crystal & system & functional & remark & result \\
\hline
a-SiO$_{2}$ slab with 4.1 surface OH per nm² & reaction O-H* + HfCpCl3 → O-Hf(C5H5)Cl2* + HCl (HfCpCl3 = trichloro(cyclopentadienyl)hafnium) at a full inhibitor layer of bis(dimethylamino)dimethylsilane (bound by SiMe2(NMe2)2 + H* → SiC4H12N* + C2H7N; 2.1 per nm²), supercell area 1.45 nm², p$_{gas}$ = 10 Pa & transition-state theory on optB88-vdW//r²SCAN+rVV10 & not checked against measurements; one patch of a glass that a learned potential made; the slab has a lower form; with estimated vibrations & log10 of the site-normalized net reaction rate in s⁻¹ at 150 °C, with competing channels neglected -4.6; log10 of the site-normalized net reaction rate in s⁻¹ at 250 °C, with competing channels neglected -4.3; log10 of the site-normalized net reaction rate in s⁻¹ at 350 °C, with competing channels neglected -4.0 \\
hydroxylated ($\bar{1}$11) surface of monoclinic ZrO$_{2}$, with 4.5 bridging OH groups per nm² & reaction Ru(dmbd)(CO)3 → RuC9H10O3* (in which its C bonds to the surface's O; Ru(dmbd)(CO)3 = tricarbonyl(2,3-dimethylbutadiene)ruthenium), supercell area 1.33 nm², p$_{gas}$ = 10 Pa & transition-state theory on HSE06-D3(BJ)//r²SCAN+rVV10 & r2SCAN+rVV10 missed its lab check on sticking probabilities; the product can fall back, so it assumes a further step that takes 1 s; with estimated vibrations & log10 of the site-normalized net reaction rate in s⁻¹ at 150 °C, with competing channels neglected -4.0; log10 of the site-normalized net reaction rate in s⁻¹ at 250 °C, with competing channels neglected -6.2; log10 of the site-normalized net reaction rate in s⁻¹ at 350 °C, with competing channels neglected -7.9; log10 of the site-normalized net reaction rate in s⁻¹ at 450 °C, with competing channels neglected -9.0 \\
bare Mo(110) & reaction Hf(NMe2)4 → C8H23HfN4* + H* (by C-H scission; Hf(NMe2)4 = tetrakis(dimethylamido)hafnium) at a full inhibitor layer of ethanol (bound by EtOH → C2H5O* + ½ H2; 5.9 per nm²), 1.54 nm² cell, gas at 10 Pa & transition-state theory on r²SCAN+rVV10 & not checked against measurements; an unconfirmed saddle; assumes that the H is carried off; with estimated vibrations & log10 of the site-normalized net reaction rate in s⁻¹ at 150 °C, with competing channels neglected -15.4; log10 of the site-normalized net reaction rate in s⁻¹ at 250 °C, with competing channels neglected -13.7; log10 of the site-normalized net reaction rate in s⁻¹ at 350 °C, with competing channels neglected -12.4 \\
β-Si3N4(0001) with 6.0 OH and 6.0 NH per nm², carrying the product of Mo(CO)6 → Mo(CO)5* + CO & reaction Mo(CO)5* + H2 → Mo(CO)5(H2) (which leaves the surface), supercell area 1.50 nm², p$_{gas}$ = 10 Pa & transition-state theory on optB88-vdW//r²SCAN+rVV10 & not checked against measurements; the saddle may be that of another motion; the slab has a lower form & log10 of the site-normalized net reaction rate in s⁻¹ at 150 °C, with competing channels neglected -2.7; log10 of the site-normalized net reaction rate in s⁻¹ at 250 °C, with competing channels neglected -1.3; log10 of the site-normalized net reaction rate in s⁻¹ at 350 °C, with competing channels neglected -0.3; log10 of the site-normalized net reaction rate in s⁻¹ at 450 °C, with competing channels neglected 0.4 \\
Cu native-oxide surrogate, Cu$_{2}$O(100) with 5.6 bridging OH per square nanometer & reaction [C5H7O2]* + HfCl4 → Cl* + [C5H7O2]HfCl3* at a full inhibitor layer of acetylacetone (enol) (bound by Hacac + OH* → C5H7O2* + H2O; 2.8 per nm²), supercell area 1.43 nm², p$_{gas}$ = 10 Pa & transition-state theory on r²SCAN+rVV10 & not checked against measurements; a product has no bond to the surface, and might desorb; from a constrained structure, not a true saddle; other bonds change too; the product can fall back, so it assumes a further step that takes 1 s; with estimated vibrations & log10 of the site-normalized net reaction rate in s⁻¹ at 150 °C, with competing channels neglected -0.4; log10 of the site-normalized net reaction rate in s⁻¹ at 250 °C, with competing channels neglected -2.3; log10 of the site-normalized net reaction rate in s⁻¹ at 350 °C, with competing channels neglected -3.9 \\
a-Al$_{2}$O$_{3}$ slab with 7.2 surface OH per nm² & reaction O-[C4H12NSi]* + MoCp2H2 → O-MoH(C5H5)2* + [C4H12NSi]H (MoCp2H2 = bis(cyclopentadienyl)dihydridomolybdenum) at a full inhibitor layer of bis(dimethylamino)dimethylsilane (bound by SiMe2(NMe2)2 + H* → SiC4H12N* + C2H7N; 1.8 per nm²), supercell area 1.11 nm², p$_{gas}$ = 10 Pa & transition-state theory on ωB97M-V//r²SCAN+rVV10 & not checked against measurements; from a constrained structure, not a true saddle; one patch of a glass that a learned potential made; the separated products may be too high; the slab has a lower form; the true top may be higher; with estimated vibrations & log10 of the site-normalized net reaction rate in s⁻¹ at 150 °C, with competing channels neglected -26.1; log10 of the site-normalized net reaction rate in s⁻¹ at 250 °C, with competing channels neglected -21.3; log10 of the site-normalized net reaction rate in s⁻¹ at 350 °C, with competing channels neglected -18.0 \\
bare W(110) & reaction Mo(CO)6 → Mo(CO)5* + CO* at a full inhibitor layer of trimethylamine (bound by NMe3 → C3H8N* + ½ H2; 3.4 per nm²), 1.48 nm² cell, gas at 10 Pa & transition-state theory on r²SCAN+rVV10 & not checked against measurements; from a constrained structure, not a true saddle; other bonds change too; the inhibitors move aside, over an unknown barrier; the top may be a constrained point on the way into the layer; with estimated vibrations & log10 of the site-normalized net reaction rate in s⁻¹ at 150 °C, with competing channels neglected -3.7; log10 of the site-normalized net reaction rate in s⁻¹ at 250 °C, with competing channels neglected -3.4; log10 of the site-normalized net reaction rate in s⁻¹ at 350 °C, with competing channels neglected -3.2 \\
bare platinum(111) & reaction Ru(tmm)(CO)3 → Ru(tmm)(CO)2* + CO* (Ru(tmm)(CO)3 = tricarbonyl(trimethylenemethane)ruthenium) at a full inhibitor layer of (dimethylamino)trimethylsilane (bound by SiMe3(NMe2) → SiC5H14N* + ½ H2; 1.8 per nm²), supercell area 1.67 nm², p$_{gas}$ = 10 Pa & transition-state theory on r²SCAN+rVV10 & not checked against measurements; from a constrained structure, not a true saddle; the inhibitors move aside, over an unknown barrier; the top may be a constrained point on the way into the layer; with estimated vibrations & log10 of the site-normalized net reaction rate in s⁻¹ at 150 °C, with competing channels neglected -6.3; log10 of the site-normalized net reaction rate in s⁻¹ at 250 °C, with competing channels neglected -5.4; log10 of the site-normalized net reaction rate in s⁻¹ at 350 °C, with competing channels neglected -4.7 \\